{"formula": "N replacing O near the interface of an amorphous HfO2 layer on amorphous In3GaZn2O8", "case": "distance to interface 1 = 0.5 Å, in a-In3GaZn2O8, nearest neighbors 1 × Ga, 1 × Hf, 1 × Zn", "xc": "TASK", "remark": "one site in one model; shallow levels aren't counted; includes a wider rearrangement of the stack; a more oxidized form may be more stable", "stable charge state at the a-In3GaZn2O8 VBM [e]": 5, "stable charge q with the Fermi energy at the amorphous In3GaZn2O8 conduction-band edge [e]": -1}